MACE-MPA-0 (machine-learned potential) gives hexagonal Mo6As5P in #189 (remark: without LO-TO splitting) an ω_max(Γ) of 295 cm^-1.

HISS+SOC predicts that monoclinic ordered GeS0.6Te0.4 in #12 has a calculated band gap of 0.60 eV.

HSE06 predicts that rhombohedral Na2ScInBr6 in #146 has a calculated band gap of 3.35 eV.

r²SCAN+rVV10 gives rhombohedral BiAsSe3 in #160 an effective mass of electrons of 0.21 m₀.